When Sn3GeSi3 (Cm) is calculated with PET-OMAD-S (machine-learned potential), the atomic volume is 26 Å^3/atom.